1. Sn6C5Ge (P3m1): rev-vdW-DF2 density 6.500 g/cm³, mean distance to the nearest neighbour 2.238 Å, lattice constant a 3.643 Å, lattice constant c 18.78 Å, mean distance from the Sn site to its first shell of neighbours 2.216 Å
2. Mg5Hg2O7 (R-3m): PBEsol density 7.030 g/cm³, mean distance to the nearest neighbour 2.157 Å, lattice constant a 3.076 Å, lattice constant c 54.88 Å, mean distance from the Hg site to its 6 nearest neighbours 2.427 Å
3. In2GaAs3 (P3m1): LDA density 5.646 g/cm³, mean distance to the nearest neighbour 2.520 Å, lattice constant a 4.169 Å, lattice constant c 10.24 Å, mean distance from the As site to its 4 nearest neighbours 2.557 Å
4. Hf2O6Sn (P-3m1): PBEsol density 9.773 g/cm³, mean distance to the nearest neighbour 2.179 Å, lattice constant a 3.541 Å, lattice constant c 8.945 Å, mean distance from the Sn site to its 8 nearest neighbours 2.200 Å
5. ordered BaZr0.5Ti0.5O3 (Fm-3m), -0.5% [001] uniaxial strain: PBEsol density 6.263 g/cm³, mean distance to the nearest neighbour 2.170 Å, shortest distance from Ti to its first shell of neighbours 1.972 Å, longest distance from Ti to its first shell of neighbours 1.987 Å, mean transverse strain 0.118 %
6. Ge2SnV (Pmm2): PBEsol density 5.840 g/cm³, mean distance to the nearest neighbour 2.560 Å, lattice constant a 2.825 Å, lattice constant b 4.605 Å, lattice constant c 6.882 Å, mean distance from the V site to its 4 nearest neighbours 2.572 Å
7. N2VZr (R-3m): PBEsol density 7.000 g/cm³, mean distance to the nearest neighbour 2.134 Å, lattice constant a 3.086 Å, lattice constant c 14.68 Å, mean distance from the V site to its 6 nearest neighbours 2.106 Å
8. ordered In0.5Al0.5Sb (R3m): PBE density 4.822 g/cm³, mean distance to the nearest neighbour 2.738 Å, lattice constant a 4.542 Å, lattice constant c 22.28 Å, mean distance from the Al site to its 4 nearest neighbours 2.734 Å